Calculated properties

formula, case, theory, remark, net Bader charge of the carbon atom in the ground state [e], "Bader charge on core-ionised C, counting the hole's positive charge [e]", "ΔN_Bader of the adsorbate (core-hole state minus ground state, overestimates charge transfer)", full span of initial-state C 1s XPS shifts within the set of like atoms (highest − lowest) [eV]
CH3-functionalized a-SiO2 with 4.1 Si-CH3 sites per nm², "C atom (in C7H6O; bonded to H and 2 C; one of 5 alike) of reacted benzaldehyde (turned into C8H9O (with CH3 from the slab, on Si)), surface coverage 0.69 nm⁻²", r²SCAN on r²SCAN+rVV10 geometries, "one small patch, and a learned potential made the glass; other products may be lower", -0.16, -1.23, 0.13, 0.09